First-principles data

We ran r2SCAN+rVV10 on the reaction Nb-O + HCl → Nb-Cl + H-O of one molecule with one Nb-O bond in amorphous Nb2O5 (at one 1.87 Å bond picked for a low product, with the attacked Nb bonded to 5 O, and the leaving O to 2 Nb at an angle of 111° to the bond, in the product) (remark: a learned potential made the glass; other bonds change too; the molecule splits at another bond first; the attacked bond doesn't fully break) and found that its distance from the attacked Nb to the leaving O is 2.06 Å, its distance from the attacked Nb to the molecule's Cl is 2.48 Å, its distance from the molecule's Cl to the transferred H is 4.02 Å and its distance from the leaving O to the transferred H is 0.98 Å.